Compound & Space group & Method & Plasma frequency [eV] & rms band velocity at the Fermi level [×10⁵ m/s] & Product of electrical resistivity ρ and carrier mean free path λ [×10⁻¹⁶ Ω m²] & ħω_p,min [eV] & Drude plasma energy (maximum over directions) [eV] & Product of resistivity and electron mean free path along the most favourable axis [×10⁻¹⁶ Ω m²] \\
\hline
Ba-Ag-Au-Ga compound Ba$_{2}$AgAu$_{6}$Ga & R$\bar{3}$m & DFT-r2SCAN & 3.93 & 6.06 & 20.5 & 2.68 & 4.42 & 16.5 \\
Zr2CBi & R-3m & DFT-r2SCAN & 5.45 & 6.78 & 11.7 & 2.97 & 6.33 & 8.80 \\